At the RPBE//rev-vdW-DF2 level, WCl5* + BH2* → WCl4* + BH2Cl* on W(110) (remark: only an estimate, as no saddle converged) shows a transition-state energy relative to the separately adsorbed reactants of 0.02 eV.